Simulation summary

aminated monoclinic HfO2(001), with 3.8 bridging NH2 and 3.8 bridging OH per nm², etch step *Hf + *NH2 + HCl(g) + H2O(g) → *Hf-Cl + H2O(g) + NH3(g) (HCl turning NH2 into NH3, with H2O as the proton's relay), 1.06 nm² cell
functional: RPBE//r2SCAN+rVV10
remark: not checked against measurements; a better way to the gas may need less; the surface is metastable, as it has a lower form
desorption energy of both gaseous products: 0.33 eV